Simulation summary

InAg2Sb [R-3m] by DFT (PBEsol) => calculated band gap 0.00 eV
CdAlSbSe [R3m] by r2SCAN+D3(BJ) => calculated band gap 0.90 eV
intermetallic ReFePd [P3m1], on the lattice of ReFeNi by DFT-LDA => calculated band gap 0.00 eV
GeSi2C3 [Cm], +2% biaxial strain in the (001) plane, other dimensions held by HSE06 hybrid DFT => calculated band gap 1.26 eV